Computed values

With HSE06, we obtain for In2ZnTe2S2 (P1, triclinic) an electronic part of the relative permittivity (ε_el) of 6.88, a refractive index n of 2.62, an optical anisotropy Δn of 0.153, a sub-bandgap reflectance of 0.201 and an α_e of 31.5 Å³ per formula unit.
With HSE06, we obtain for SbOF (Pbca) an electronic part of the relative permittivity (ε_el) of 3.62, a refractive index n of 1.90, an optical anisotropy Δn of 0.117, a sub-bandgap reflectance of 0.097 and an α_e of 5.38 Å³ per formula unit.
With HSE06, we obtain for ZnNa2Ge2S6 (Cc, monoclinic) an electronic part of the relative permittivity (ε_el) of 4.26, a refractive index n of 2.06, an optical anisotropy Δn of 0.113, a sub-bandgap reflectance of 0.120 and an α_e of 31.9 Å³ per formula unit.
With r2SCAN and r2SCAN+rVV10, we obtain for KLiTe (P4/nmm) an electronic part of the relative permittivity (ε_el) of 4.12, a lattice contribution to the permittivity ε_latt of 3.52, a refractive index n of 2.03, an optical anisotropy Δn of 0.062, a sub-bandgap reflectance of 0.116 and an α_e of 10.7 Å³ per formula unit.